Computed values

formula	symmetry	case	theory	remark	result
copper	#225	cleavage along a (111) plane doped with Sn at Cu sites, 9.04 Sn per nm² or 1 per 2 primitive cells of the plane, neutral cell, cut between atomic planes 2.06 Å apart	DFT-r2SCAN	the guests by themselves already part the crystal	traction (at a rigid opening of 2.2 Å) 1.95 GPa
non-crystalline In–Ga–Zn oxide with [In]:[Ga]:[Zn] = 10:1:1	-	In atom (bonded to 6 O; 3.83 Å from the defect) at an O vacancy holding one H (charge +1; as H on metal; the missing O was bonded to 1 In, 1 Ga and 1 Zn; nearest metals Ga at 1.8 Å, Zn at 2.0 Å, In at 2.2 Å, In at 3.3 Å and In at 3.7 Å)	DFT-r2SCAN	not checked against measurements; a learned potential made the glass; the structure isn't a minimum in HSE06; without the cell's charged background, about 0.2 eV higher per unit of positive charge; with the core hole its sign may differ	initial-state In 1s binding-energy shift (relative to its element's mean in the defect-free film) -0.10 eV; initial-state In 1s binding-energy shift (relative to the same atom without the defect) 0.06 eV
cubic gallium arsenide	-	arsenic–hydrogen complex ($\mathrm{As_{Ga}}$–$\mathrm{H_{i}}$), net spin 1 μB at charge 0 and 0 μB at charge -1	HISS	one charge is never the lowest (negative U); such barriers missed their lab check, and real ones can be far lower	classical capture barrier from the configuration-coordinate curves (electron capture at charge 0) 0.19 eV; Marcus capture barrier (electron capture at charge 0) 0.21 eV
amorphous In-Ga oxide (In:Ga = 1:5)	-	Ga atom (bonded to 5 O; 3.28 Å from the defect) at an O vacancy with one H 2.8 Å away (charge -1; as H on metal; the missing O was bonded to 3 Ga; the metals nearest to the vacant site are Ga at 1.5 Å, Ga at 1.7 Å, Ga at 2.2 Å, Ga at 3.2 Å and Ga at 3.3 Å)	HSE06 on r2SCAN geometries	such values missed their lab check; a learned potential made the glass; metals trap two of the electrons, and in HSE06 such forms are almost never as stable as charge +1	quadrupole coupling C_Q of ⁷¹Ga -16.1 MHz
reaction Ni(CH2CHCH2)(Cp)* → Ni(cyclo[CCHCHCHCH])(CH2CHCH2)* + H* on Ni-terminated δ-Ni2Si(100) (axes b < a < c) precovered with 13.4 Si per nm²	-	1.05 nm² cell	harmonic transition-state theory on rev-vdW-DF2	this method missed its lab check on clean surfaces' barriers; the surface itself rearranges; DFT didn't follow the whole path; may be too fast, as any rise to the separated fragments isn't counted	log10 of the forward rate constant in s⁻¹ (200 °C) 2.4; log10 of the forward rate constant in s⁻¹ (300 °C) 4.2; log10 of the forward rate constant in s⁻¹ (400 °C) 5.5; log10 of the reaction probability per collision from the gas (300 °C) 0.0
NbSi$_{2}$(10$\bar{1}$2) surface reaction Nb(CH$_{3}$)$_{3}$Cl$_{2}$* → Nb(CH$_{2}$)(CH$_{3}$)$_{2}$Cl$_{2}$* + H* (Si-terminated slab, 13.7 at./nm² of preadsorbed Si)	-	1.53 nm² cell	harmonic transition-state theory on rev-vdW-DF2	this method missed its lab check on clean surfaces' barriers; the layer has a lower arrangement that the search missed; may be too fast, as any rise to the separated fragments isn't counted	log10 of the reaction probability per collision from the gas (300 °C) -7.8
the reaction cyclo[C(CH3)CH(SiI2)CHCHCH]* → cyclo[C(CH3)CH(SiI)CHCHCH]* + I* on Sc/Si-terminated ScSi(010) (axes c < a < b)	-	-	harmonic transition-state theory on rev-vdW-DF2	this method missed its lab check on barriers; an adsorbate has partly split	log10 of the backward rate constant in s⁻¹ (300 °C, per site at unit coverages) 8.9
gas-phase ligand-exchange reaction SiHCl$_{2}$CH$_{2}$CH$_{3}$ + Zn(C$_{2}$H$_{5}$)$_{2}$ → SiHCl(CH$_{2}$CH$_{3}$)$_{2}$ + Zn(C$_{2}$H$_{5}$)Cl	-	-	r2SCAN-D4//ωB97X-D3(BJ)	not checked against measurements	reaction enthalpy at 298 K -73.2 kJ/mol
Cu substituting for Co at the (112)[1$\bar{1}$0] Σ3 symmetric tilt grain boundary in fluorite-type CoSi$_{2}$	-	one solute atom per 1.04 nm²	DFT-r2SCAN	not checked against measurements; the fracture surfaces are metastable	Rice-Wang change in the work of separation per solute atom (negative if embrittling) (solute at its most stable site on either fracture surface) -1.23 eV; change in the work of separation per area (solute at its most stable site on either fracture surface) -0.19 J/m²; free-surface segregation energy from a substitutional site in bulk CoSi2 (negative if bound) (solute at its most stable site on either fracture surface) -1.43 eV
Ni3Al	Pm-3m	interstitial N, most stable site, N next to 6 Ni, N taken from N2 gas	PBEsol on rescaled r2SCAN geometries	not checked against measurements; run without spin, though r2SCAN would give the crystal moments	solution energy (without zero-point energy) -0.65 eV; solution energy (with zero-point energy from r2SCAN) -0.60 eV
non-crystalline In–Ga–Zn oxide with [In]:[Ga]:[Zn] = 2:1:3	-	O atom (neighbours Ga at 1.85 Å (which has 4 O), In at 2.19 Å (6 O), In at 2.24 Å (6 O), In at 2.39 Å (6 O)), defect-free, quenched sample 1, 1 eV broadening, energy scale calibrated to ZnO's measured peak	r2SCAN with a full core hole	not checked against measurements; a learned potential made the glass	peak cross-section of the O K-edge absorption (1st of 2 peaks) 1.23 Mb; peak cross-section of the O K-edge absorption (2nd of 2 peaks) 0.89 Mb
Mo	Im-3m	randomly placed Cu atoms on Mo sites, 6.0 per 100 lattice sites	DFT-PBEsol	-	root-mean-square displacement of the atoms from their lattice sites 0.04 Å; largest principal strain against the perfect crystal at equal volume (in any cell, uncertain by up to 2 points) 0.1 %
the aqueous cleavage of the Ta-O bond of TaO(OH)2-OTaO(OH)2 (a cluster model of Ta2O5) by H3PO4	-	3 further explicit waters, etchant at 1 mol/L, a path on which the metal first binds the new group	r2SCAN-D4/SMD//B3LYP-D4	this method missed its lab check; includes the metal's uptake of water; the metal may hold too few waters; forms with a further bridge, which can be much lower, were left out	Gibbs energy of the first intermediate relative to the separated reactants (with the bond whole and a new group other than water on the metal, 25 °C) -121.8 kJ/mol; Gibbs energy of the second transition state relative to the separated reactants (H transfer, 25 °C) -95.8 kJ/mol
gaseous SnMe(NH2)3	-	name: triamido(methyl)tin	G0W0@ωB97X-D3(BJ)//ωB97X-D3(BJ)	not checked against measurements	binding energy of occupied level 2 (counted from the highest, with levels of like energy grouped) 9.5 eV; binding energy of occupied level 3 (counted from the highest, with levels of like energy grouped) 10.3 eV; binding energy of occupied level 4 (counted from the highest, with levels of like energy grouped) 11.3 eV; binding energy of occupied level 5 (counted from the highest, with levels of like energy grouped) 12.4 eV; binding energy of occupied level 6 (counted from the highest, with levels of like energy grouped) 13.0 eV; binding energy of occupied level 7 (counted from the highest, with levels of like energy grouped) 14.4 eV
WS2	-	recoiling W atom, 2H polytype, bonded to 6 S, 150-atom cell at 0 K, at r2SCAN+rVV10's lattice, kicked along [-1 0.73 0.27 -0.02], 55° from pointing at a bonded neighbour, on a line that passes 0.8 Å from the W atom 3.1 Å ahead	r2SCAN molecular dynamics	-	greatest kinetic energy of any other atom (after a recoil of 35.7 eV) 13.6 eV; greatest kinetic energy of any other atom (after a recoil of 42.8 eV) 17.0 eV; greatest kinetic energy of any other atom (after a recoil of 46.9 eV) 18.7 eV; greatest kinetic energy of any other atom (after a recoil of 51.4 eV) 20.6 eV
non-polar orthorhombic (Pbcn) HfO2 with Sr on 6.25% of the cation sites and Mo on 6.25% of the cation sites	-	stress-free, one quasi-random Hf28Sr2Mo2O64 cell	HSE06 on r2SCAN+rVV10 geometries	not checked against measurements	calculated band gap (counting any defect levels) 3.6 eV